Calculated properties

[PBE0@PBE] Sn₃GeO₄ (space group P2₁), atomically thin sheet, 2 layers thick (remark: doubtful): VBM depth below vacuum = 5.61 eV